Computed values

Co<sub>3</sub>Cu (space group Cmmm) by PET-OMat-S (machine-learned potential) => softest optical mode frequency at q = 0 (negative if unstable) 97.26 cm⁻¹